## bare SnO2(110) in the rutile structure, ordered monolayer of the carboxylic acid C13H26O2 (R-COOH → RCOO* + H*, R = dodecyl, H* on a surface anion), 3.11 molecules/nm², 2 per cell
rev-vdW-DF2 results
remark: this kind of calculation missed its lab check; sensitive to the slab's thickness; such changes were mostly too negative
Φ_coated − Φ_uncoated (step in E_vac at zero band bending): -1.74 eV

## amorphous In-Ga-Zn oxide (In:Ga:Zn = 1:4:1), O atom (neighbours Ga at 1.85 Å (which has 4 O), Ga at 1.95 Å (5 O), In at 2.10 Å (5 O); 2.66 Å from the defect) at an O vacancy (charge 0; the missing O was bonded to 3 In and 1 Ga; nearest metals Ga at 1.6 Å, In at 1.8 Å, In at 2.6 Å, In at 2.7 Å and Ga at 3.2 Å)
HSE06 on r2SCAN geometries results
remark: such values missed their lab check; a learned potential made the glass
nuclear quadrupole coupling constant C_Q of ¹⁷O: 3.09 MHz
ηQ: 0.41

## substitutionally doped 2H-MoS2 (P63/mmc, Ti on Mo, site fraction 12.5%, N_Ti = 2.3×10²¹ cm⁻³), layered bulk, neutral dopants in a periodic supercell, undoped r2SCAN+rVV10 lattice parameters, without SOC
r2SCAN on r2SCAN+rVV10 geometries results
remark: the same calculation in HSE06 missed its lab check
theoretical carrier-induced bandgap shift at matched hole density (undoped host, uniform neutralising background): 0.032 eV
hole effective mass from the plasma frequency (undoped host in jellium, same p): 1.11 m_e
unscreened free-carrier plasma energy of the dopant-free host under p-type jellium doping to the same carrier concentration: 2.39 eV

## hydroxylated α-Al2O3(0001), with 15.3 bridging OH per nm², band of the rock of CH3 bonded to Si (the 3rd highest in wavenumber of 3 such; one mode per cell) at the reacting site after the step O-H* + O-SiMe2(NMe2)* → (O)2SiMe2* + HNMe2 (earlier: SiMe2(NMe2)2 binds at O-H and loses NMe2 as HNMe2), 1.4 nm² cell
r2SCAN+rVV10 results
remark: not checked against measurements; the product may have lower forms
out-of-plane IR intensity per cell: 0.1 km/mol

## gaseous SbCl2(OtBu), name: (tert-butoxo)dichloroantimony
binary-encounter-Bethe (BEB) theory on Hartree-Fock orbitals with an ωB97M-V threshold results
remark: this method missed its lab check
maximum total EI cross section: 21.9 Å²

## monoclinic HfO2(-111) hydroxylated to 2.3 terminal OH/nm² and 2.3 bridging OH/nm², reaction O-H* + TaF5 → O-TaF4* + HF (first ligand exchange), cell area 1.31 nm²
transition-state theory on rev-vdW-DF2//r2SCAN+rVV10 results
remark: r2SCAN+rVV10 missed its lab check on barriers; a higher saddle may lie on the way; a lower path may exist; the products lie above the transition state
log10 k for the surface reaction of the adsorbed reactant (k in s⁻¹, 100 °C): -1.9
log10 k for the surface reaction of the adsorbed reactant (k in s⁻¹, 200 °C): 1.2
log10 k for the surface reaction of the adsorbed reactant (k in s⁻¹, 300 °C): 3.1
log10 k for the surface reaction of the adsorbed reactant (k in s⁻¹, 400 °C): 4.5

## Re (0001) surface, no adsorbates, etch step CH3F(g) → CH3 (on 3 Re) + F (on 3 Re) (CH3F breaking its C-F bond), 1.05 nm² supercell
rev-vdW-DF2//r2SCAN+rVV10 results
remark: not checked against measurements
intrinsic barrier from the adsorbed state: 1.14 eV
TS energy relative to separated reactants: 0.87 eV
activation energy of the reverse reaction: 2.55 eV
max_(i<j) (Ej − Ei) along the reaction path: 1.14 eV

## vapor-phase conversion of GeH3Cl and AlH3 into GeH4 and AlH2Cl by exchange of ligands
PW6B95-D3(BJ)//ωB97X-D3(BJ) results
remark: not checked against measurements
singlet TS enthalpy relative to isolated reactants (T = 298 K): -12.7 kJ/mol